Crystal  Space group  System  Method  Work function [eV]
tetragonal TaNb4Mn5(101) slab  P4/mmm  t_film = 8.9 Å  WC  3.33
orthorhombic TaW3Mo4(010) slab  Immm  t_film = 6.7 Å  DFT-r2SCAN  4.82